{"formula": "α-cristobalite SiO2(101) with 4.9 single silanols per nm²", "case": "C atom (in C8H13HfO; bonded to H, 2 C and Hf; one of 4 alike) of the adsorbed product of the step O-H* + Hf(MeCp)2Me(OMe) → O-Hf(MeCp)Me(OMe)* + MeCpH, coverage 0.61 per nm²", "xc": "HSE06 ΔSCF on r2SCAN+rVV10 geometries", "remark": "not checked against measurements; the product may have lower forms", "core-level C 1s binding-energy shift (relative to C bonded to H, 2 C and Hf in gaseous Hf(MeCp)2Me(OMe), 1.42, 1.42 and 2.50 Å from its heavy neighbours) [eV]": 0.33}
{"formula": "hydroxylated monoclinic HfO2(-111), with 2.3 terminal OH and 2.3 bridging OH per nm²", "case": "C atom (in C7H12HfNO; bonded to H, 2 C and Hf; one of 5 alike) of the adsorbed product of the step O-Hf(C5H5)(NMe2)2* + H2O → O-Hf(C5H5)(NMe2)(OH)* + HNMe2 (earlier: HfCp(NMe2)3 binds at O-H and loses NMe2 as HNMe2), coverage 0.76 per nm²", "xc": "r2SCAN ΔSCF on r2SCAN+rVV10 geometries", "remark": "not checked against measurements; the product may have lower forms", "C 1s BE shift from gas-phase CpHf(NMe2)3 (reference atom: C bonded to H, 2 C and Hf) [eV]": -0.01, "initial-state part of the C 1s shift (relative to C bonded to H, 2 C and Hf in gaseous HfCp(NMe2)3) [eV]": 0.77, "final-state (screening) part of the C 1s shift (relative to C bonded to H, 2 C and Hf in gaseous HfCp(NMe2)3) [eV]": -0.78}
{"formula": "uncovered (110) face of molybdenum", "case": "C atom (in C5H15N2Si; bonded to 3 H and N; C-N 1.47 Å; one of 2 alike) of reacted SiMe2(NMe2)2 (split into C5H15N2Si (on Mo) and CH3 (on Mo)), θ = 0.89 nm⁻²", "xc": "RPBE ΔSCF on r2SCAN+rVV10 geometries", "remark": "not checked against measurements; other products may be lower", "C 1s XPS chemical shift vs. C bonded to 3 H and N in BDMADMS vapor with the adsorbate-free surface's work function added [eV]": -0.86}
{"formula": "uncovered (0001) face of ruthenium", "case": "C atom (in CH3Al; bonded to 3 H and Al) of reacted AlMe3 (split into CH3Al (on Ru) and 2 × CH3 (on Ru)), θ = 0.99 nm⁻²", "xc": "RPBE ΔSCF on r2SCAN+rVV10 geometries", "remark": "not checked against measurements; other products may be lower", "chemical shift of the carbon 1s binding energy relative to carbon bound to 3 H and Al in vapour-phase trimethylaluminium, after adding the work function that the surface has before adsorption [eV]": -0.98}